compound  symmetry  theory  result
Sr2ZnAl  Amm2  r²SCAN  unscreened Drude plasma frequency ħω_p 3.31 eV; minimum unscreened plasma energy over polarizations 2.17 eV; energy of the lowest plasmon mode 9.89 eV; localised surface plasmon Q factor (−ε_1/ε_2) for 633 nm light 0.49; solar-weighted absorptance of an optically thick sample 46 %; light transmittance τ_v of a 10 nm layer 44 %
Ba2B5O10H  P21/c  r2SCAN shifted to the HSE06 gap  zero-frequency electronic refractive index 1.64; ε_inf 2.68; index of refraction n for 589 nm light 1.65; birefringence in the long-wavelength limit 0.043; optical birefringence at 589 nm 0.045; Abbe's number 75